Calculated properties

gaseous MgCl, name: magnesium monochloride by binary-encounter-Bethe (BEB) theory on Hartree-Fock orbitals with an ωB97M-V threshold (remark: this method missed its lab check) => peak total electron-impact ionization cross section 6.81 Å²
gaseous MnOBr2, name: dibromooxomanganese by binary-encounter-Bethe (BEB) theory on G0W0 levels//ωB97X-D3(BJ) (remark: not checked against measurements) => peak total electron-impact ionization cross section 12.6 Å², electron energy at the peak of the ionization cross section 74 eV
gaseous RuMeF, name: fluoro(methyl)ruthenium by binary-encounter-Bethe (BEB) theory on G0W0 levels//ωB97X-D3(BJ) (remark: not checked against measurements) => peak total electron-impact ionization cross section 10.3 Å², electron energy at the peak of the ionization cross section 82 eV
gaseous Mo(NtBu)2Br2, name: dibromobis(tert-butylimido)molybdenum by binary-encounter-Bethe (BEB) theory on G0W0 levels//ωB97X-D3(BJ) (remark: not checked against measurements) => peak total electron-impact ionization cross section 40.9 Å², electron energy at the peak of the ionization cross section 70 eV
gaseous AsEt2, name: diethylarsenic by binary-encounter-Bethe (BEB) theory on G0W0 levels//ωB97X-D3(BJ) (remark: this method missed its lab check) => peak total electron-impact ionization cross section 16.8 Å²
gaseous CrO2H(OiPr), name: hydrido(isopropoxo)dioxochromium by binary-encounter-Bethe (BEB) theory on G0W0 levels//ωB97X-D3(BJ) (remark: not checked against measurements) => peak total electron-impact ionization cross section 16.5 Å², electron energy at the peak of the ionization cross section 88 eV
gaseous AlH3(NCMe), name: (acetonitrile)trihydridoaluminium by binary-encounter-Bethe (BEB) theory on G0W0 levels//ωB97X-D3(BJ) (remark: this method missed its lab check) => peak total electron-impact ionization cross section 10.9 Å²
gaseous SnCl(OH)2, name: chlorodihydroxotin by binary-encounter-Bethe (BEB) theory on Hartree-Fock orbitals with an ωB97M-V threshold (remark: this method missed its lab check) => peak total electron-impact ionization cross section 9.72 Å²